## gas-phase dissociation SiH3(Me-amd) → SiH2(Me-amd) + H, Me-amd: N,N'-dimethylacetamidinato
PBE0-D3(BJ)//ωB97X-D3(BJ) results
remark: not checked against measurements
energy required to break the bond at T = 0 K: 3.67 eV

## a-Si:H with C_H = 10 at.% (simulation cell: H12Si108), one CH4 molecule, at one cell's lowest site, centred 2.53 Å from the nearest atom of the undisturbed glass, closest contact H to H 2.21 Å
rev-vdW-DF2 on r²SCAN+rVV10 geometries results
remark: not checked against measurements; a learned potential made the glass
insertion energy (from the gas phase, negative when bound): -0.32 eV

## amorphous HfO2 with 6.7 OH per nm², reaction MoO2Cl2 → MoO2Cl* + Cl* at a full inhibitor layer of trimethoxy(propyl)silane (bound by Si(nPr)(OMe)3 + H* → SiC5H13O2* + CH4O; 2.5 per nm²), 1.19 nm² cell, gas at 10 Pa
transition-state theory on HSE06-D3(BJ)//r²SCAN+rVV10 results
remark: not checked against measurements; from a constrained structure, not a true saddle; in the adsorbed product the ligand only bridges to the surface; one patch of a glass that a learned potential made; the top may be a constrained point on the way into the layer; with estimated vibrations
base-10 logarithm of the reverse rate coefficient in s⁻¹ at 400 °C: 4.7

## hydrogen substituting for oxygen (H_O) in a-InGaZnO4 at a low density of 5.24 g/cm³
r2SCAN results
remark: a learned potential made the glass; not checked against measurements
σ_sites of the minimum single-hop barrier for H moving from a metal to a hydroxyl, q = +1: 0.27 eV
spread (1σ) over sites in the smallest single-hop diffusion barrier of H among the cations, charge state +1: 0.68 eV

## the aqueous cleavage of the Si-O bond of SiF3-OAs(OH)2 (a cluster model of arsenic-doped oxide) by HF2⁻, 3 further explicit waters, etchant at 1 mol/L, associative path
LC-ωPBE-D3(BJ)/SMD//B3LYP-D4 results
remark: this method missed its lab check
Gibbs free energy of the reactant complex relative to the separated reactants at 25 °C: 20.9 kJ mol⁻¹
G_rel of the Si–O bond-forming, H-transfer transition state TS1 (25 °C, zero at separated reactants): 25.5 kJ mol⁻¹
Gibbs free energy of the first intermediate (adduct) relative to the separated reactants at 25 °C: 7.9 kJ mol⁻¹
ΔG‡ of TS2 (Si–F bond making with H transfer, 25 °C) measured from the separated reactants: 31.6 kJ mol⁻¹
free energy of intermediate 2 (an adduct) with respect to the isolated reactants at 25 °C: -15.7 kJ mol⁻¹
ΔG‡ for Si-O bond cleavage via TS3 measured from the separated reactants at 25 °C: 6.5 kJ mol⁻¹

## gas-phase dissociative ionization e⁻ + Nb(NtBu)(OH) → Nb(OH)⁺ + NtBu + 2 e⁻
B2GP-PLYP-D3(BJ)//ωB97X-D3(BJ) results
remark: not checked against measurements; a ground state's spin is unsure
thermodynamic energy threshold E_thr at 0 K: 12.14 eV

## t-phase ZrO2 (P42/nmc) with 12.5% La (cation-site basis) and 3.12% compensating O vacancies (O-site basis), clamped to the polar phase's (111) plane at -2% biaxial strain, in its own lowest orientation, one quasi-random Zr28La4O62 cell
PBEsol results
remark: the same calculation in r2SCAN+rVV10 missed its lab check; the tetragonal cell is distorted, and is tetragonal only on average
mean static k value at fixed strain: 36.5
static relative permittivity perpendicular to the film plane, strain held fixed, 4-fold axis inclined about 55° to the normal: 43.6
lowest principal clamped static permittivity ε^S: 24.1
intermediate principal low-frequency dielectric constant at constant strain, ionic plus electronic: 33.1
largest principal static dielectric constant at fixed strain: 52.2

## CO2(ads) → CO(ads) + O(ads) on Si-terminated NbSi2(10-12)
optB88-vdW//rev-vdW-DF2 results
remark: the same calculation in rev-vdW-DF2 missed its lab check
apparent activation barrier, referenced to the gas-phase reactant: -0.46 eV

## amorphous oxide with a metal composition of In:Ga:Zn = 1:1:4, O atom (bonded to 1 In, 1 Ga and 1 Zn at 1.86 to 2.06 Å), defect-free, quenched sample 1
LAK on r²SCAN geometries results
remark: such values missed their lab check; a learned potential made the glass
NQCC C_Q for ¹⁷O: 5.00 MHz

## AlH3(N(CH3)3) adsorbed on Al/Sc-terminated Al3Sc(111) precovered with 6.9 Cl per nm², 1.16 nm² cell
rev-vdW-DF2 results
remark: an adsorbed state may be short-lived; it may split as it lands
r_max(Al–H), adsorbate-internal bonds: 1.72 Å

## gaseous Mo(OH)4, name: tetrahydroxomolybdenum
ωB97M-V without VV10//ωB97X-D3(BJ) results
total dipole moment: 2.26 D

## α-quartz silicon(IV) oxide, Al–F complex (AlSi–FO), charge -1, spin 1/2, about C1 symmetry, nucleus: O with 2 Si at 1.61 to 1.65 Å, 1.65 Å from the atom with the most spin
r²SCAN on HSE06 geometries results
remark: this charge is never the stable one
electric quadrupole interaction constant eQV_zz/h of O-17: -4.25 MHz
∫(ρ↑ − ρ↓) dV over the atom's Voronoi cell: 0.108 electrons